PBEsol+D3 predicts that C₄H₄Cl₂ (space group P-1, no. 2) (at 1.5 GPa) has a computed lowest direct band-gap energy E_dir of 2.534 eV. r2SCAN meta-GGA predicts that SnPb₅S₆ (space group P2/m, no. 10) has an average volume per atom of 26.3 Å³ per atom. PET-OMAD-S (machine-learned potential) gives Ag₁₅P₄S₁₆Cl₃ (space group I-43d, no. 220) (-3% biaxial strain in the (110) plane) (remark: doubtful: the cells may differ in a second way, such as a distortion that only some of them made, so their differences needn't come from the stated change) an E_strained − E_unstrained of 3.408 meV/atom and an average in-plane stress (σxx + σyy)/2 (tensile > 0) of -1.213 GPa. HSE06 hybrid DFT gives HfRh4In2Si (space group P4/mmm) (-2% biaxial strain in the (001) plane) (remark: doubtful) an E_strained − E_unstrained of 11.61 meV/atom. SevenNet-l3i5 (machine-learned potential) gives FeGe₄S₂Te₃ (space group Cm, no. 8) a bulk modulus of 30 GPa. r2SCAN+SOC gives TiRh₄Zn₂Ge (space group P4/mmm, no. 123) (-1% biaxial strain in the (001) plane) a D(E) averaged from about 0.2 eV below to about 0.2 eV above EF of 0.259 states/eV per atom. DFT-LDA predicts that Nb₂GeAs₃ (space group P-4m2, no. 115) has a formation energy per atom of -0.48 eV per atom. BLYP predicts that Zr₄Pt₄SiGe₃ (space group Pm, no. 6) has a D(E) averaged from about 0.4 eV below to about 0.4 eV above EF of 0.297 states/eV per atom. GAM gives Tl₅AgO₂Te (space group P4/mmm, no. 123) a D(E) averaged from about 0.2 eV below to about 0.2 eV above EF of 0.218 states/eV per atom. GAM gives Co8Ga (space group I4/mmm) a D(E) averaged from about 0.2 eV below to about 0.2 eV above EF of 1.040 states/eV per atom, a spin polarization near the Fermi level of -74.26 % and a largest single-site spin moment (m_max) of 1.772 μ_B. non-SCC DFTB+LJ (tight binding) predicts that C10H22 (space group P-1) (at 2 GPa) (remark: doubtful) has a directional harmonic mean hole mass ⟨1/mh*⟩⁻¹ of 6.405 mₑ. OFR2 gives inverse Heusler Mn₂CoSi (space group F-43m, no. 216) (remark: doubtful) a D(E) averaged from about 0.2 eV below to about 0.2 eV above EF of 0.665 states/eV per atom, a mean Fermi speed of 1.609 10⁵ m/s, a spin polarization near the Fermi level of 99.98 % and a largest single-site spin moment (m_max) of 2.655 μ_B. M06-SX gives Pb₆S₅Se (space group C2/m, no. 12) (+0.8% uniaxial strain along [100]) a computed lowest direct band-gap energy E_dir of 0.935 eV. DD-PBE0 gives SrCaZr2O6 (space group P4/mmm) a computed lowest direct band-gap energy E_dir of 5.360 eV and an optical transition energy (median) of 10.24 eV. SOGGA predicts that Ge4SnO5 (space group I4) has an average volume per atom of 13.9 Å³ per atom. DFT (PBEsol) predicts that Ti₂CoNiSi₂ (space group R3m, no. 160) has an average volume per atom of 14.3 Å³ per atom. HISS predicts that B13C2 (space group R-3m) has a computed bandgap of 0.00 eV. DFT-LDA predicts that C₈H₈O₂Te₂ (space group P-1, no. 2) (at 6 GPa) has a D(E) averaged from about 0.4 eV below to about 0.4 eV above EF of 0.084 states/eV per atom. DFT (PBEsol) predicts that Ag₂InSeS₂ (space group Cc, no. 9) (+3% biaxial strain in the (001) plane) has an average volume per atom of 24.8 Å³ per atom. DFT-LDA predicts that RuNi₂Ga (space group P4/mmm, no. 123) has an average volume per atom of 11.6 Å³ per atom. PET-MAD-S 1.6 (machine-learned potential) predicts that Hf₂NbSi₂Ge (space group Cmmm, no. 65) has a formation energy per atom of -0.37 eV per atom. DFT (PBEsol) predicts that Ta₃NbCo₈Ga₄ (space group Pm-3m, no. 221) (spins alternating (110) planes) has a largest single-site spin moment (m_max) of 0.524 μ_B. rev-vdW-DF2 predicts that HfTaSnSe₆ (space group P3m1, no. 156) has an average volume per atom of 24.3 Å³ per atom. MACE-MPA-0 (machine-learned potential) gives YSb₂O₄Cl (space group P4/mmm, no. 123) a bulk modulus of 81 GPa. r2SCAN meta-GGA predicts that WRuNi2Ge2 (space group P4mm) has a calculated density of 11.40 g/cm³, an average nearest-neighbor distance ⟨dNN⟩ of 2.413 Å, a unit-cell edge length a of 3.574 Å, a cell parameter along the c axis of 6.246 Å and a mean bond length between the Ru site and its 13 nearest neighbours of 2.834 Å. MACE-MPA-0 (machine-learned potential) gives Fe₂Ni₅Zn (space group I4/mmm, no. 139) (remark: without LO-TO splitting) a top zone-centre optical mode of 254 cm⁻¹. SevenNet-l3i5 (machine-learned potential) predicts that SnPb₄CGe₄ (space group I-4m2, no. 119) has a bulk modulus of 50 GPa. PBEsol+DMFT predicts that HfCrN (space group P4/nmm, no. 129) (+2% uniaxial strain along [001]) has a largest paramagnetic-state d-shell local moment at long times of 0.354 μ_B, a largest instantaneous d-shell moment m_inst of 2.023 μ_B and a mass enhancement factor of 1.392. MS-PBEl gives Nb4B2GeSe (space group P-6m2) (on the lattice of Nb4B2SnSe) a D(E) averaged from about 0.2 eV below to about 0.2 eV above EF of 0.382 states/eV per atom. r2SCAN meta-GGA predicts that Co6HfZrTiSi6 (space group Fmm2) has a D(E) averaged from about 0.4 eV below to about 0.4 eV above EF of 0.502 states/eV per atom. HISS gives Ag₆Ge₂O₇ (space group P2₁, no. 4) a computed bandgap of 1.93 eV. HSE06+BSE gives SnTiBr₆ (space group Fm-3m, no. 225) an EB of the lowest-lying direct exciton of 0.669 eV.